Computed values

At the PBEsol level, monoclinic Ru10SiGe in C2/m (remark: doubtful: the cell and its end members may not have kept one structure) shows an E_mix (ref. Ru5Si and Ru5Ge, both Cmmm) of 1.533 meV per atom.